Calculated properties

Within DFT (PBEsol), the (11-20) facet of hexagonal VFeSb (space group P6_3/mmc, no. 194) (8.7 Å thick film) (remark: doubtful) is found to have a surface energy of 1.17 J m-2.
Within PET-MAD-S 1.6 (machine-learned potential), the (0 1 0) facet of monoclinic FrPbSb (space group C2/m, no. 12) (9.2 Å thick film) is found to have a surface energy of 0.29 J m-2.
Within r2SCAN meta-GGA, the (0 1 0) facet of monoclinic TlNi3O6 (space group C2/m, no. 12) (4.2 Å thick film) is found to have an avg. NN distance rNN of 1.890 Å, a separation of the film's two opposite outermost atomic planes of 2.647 Å and a shortest interatomic distance of 1.762 Å.
Within HSE06 hybrid DFT, a Sn-for-Si substitution (Sn_Si) in orthorhombic zinc metasilicate (ZnSiO3) (space group Ibam, no. 72) (1 out of 12) (remark: doubtful: it includes the strain energy of another functional's geometry) is found to have a substitutional energy of 5.19 eV.
RbLiCdS2 (space group C2/m) was studied in PET-OMAD-S (machine-learned potential), where its lowest optical phonon frequency at Γ (imaginary shown as negative) equals 43.74 1/cm.
Within EAM (force field), the (1 1 0) facet of tetragonal Ti2TaMo3 (space group P4mm, no. 99) (6.7 Å thick film) is found to have a surface energy of 1.86 J m-2.
Within PBEsol+DMFT, orthorhombic V3AsN (space group Cmcm, no. 63) is found to have a largest persistent d-electron local moment in the paramagnet of 0.302 μB and a max. instantaneous d moment of 1.866 μB.
L12 CrCo3 was studied in HISS (remark: doubtful: the cell isn't fully relaxed), where its calculated band gap equals 0.00 eV.
monoclinic Ge2MgSb7Te14 (space group Pm, no. 6) (close dopant pair) was studied in HSE06 hybrid DFT, where its calculated largest Eg near the Fermi energy equals 0.599 eV and its calculated HOMO-LUMO energy gap ΔEHL equals 0.000 eV.
Within r2SCAN meta-GGA, orthorhombic Bi2OS2 (space group Cmc2_1, no. 36) is found to have a photon energy at which the absorption coefficient reaches 10 μm⁻¹ of 2.411 eV, a R at 589 nm of 36.02 %, an index of refraction at 589 nm of 3.999, an index of refraction at 193 nm of 1.234 and a k (193 nm) of 2.016.
monoclinic Ba4GeTeIBr (space group P2/m, no. 10) was studied in WC (remark: doubtful: it includes the strain energy of another functional's geometry), where its energy relative to the composition-weighted average of Ba4GeTeI2 and Ba4GeTeBr2 in their P2/m forms equals -7.131 meV/atom.
The (1 0 0) facet of monoclinic Zr3CoBi (space group P2_1/m, no. 11) (13.5 Å thick film) was studied in optB86b-vdW (remark: doubtful: it includes the strain energy of another functional's geometry), where its surface energy equals 1.28 J m-2.
Within HSE06 hybrid DFT, neutral Al in an interstitial position (Al_i) in tetragonal tantalum phosphide (TaP) (space group I4_1md, no. 109) (36-atom host supercell) is found to have a calculated HOMO-LUMO energy gap ΔEHL of 0.000 eV.
Neutral B in an interstitial position (B_i) in tetragonal Ca2PdZn7 (space group P-4m2, no. 115) (30-atom host supercell) was studied in optB86b-vdW, where its electronic density of states near the Fermi level (within about 0.4 eV) equals 0.427 states/eV per atom.
tetragonal Pu2BiSb (space group P4/mmm, no. 123) was studied in PET-OMat-S (machine-learned potential), where its highest Gamma-point phonon wavenumber of the calculated cell equals 124.7 1/cm and its energy relative to the composition-weighted average of PuBi and PuSb in their Fm-3m forms equals 7.590 meV/atom.
Ru substituting for Co in Heusler Co2MnGa (space group Fm-3m) (1 in 16) was studied in r2SCAN meta-GGA (remark: doubtful), where its electronic density of states near the Fermi level (within about 0.4 eV) equals 0.715 states/eV per atom, its spin polarization around the Fermi energy equals 18.09 %, its M_tot per cell equals 33.76 μB and its maximum atom-resolved spin moment equals 3.019 μB.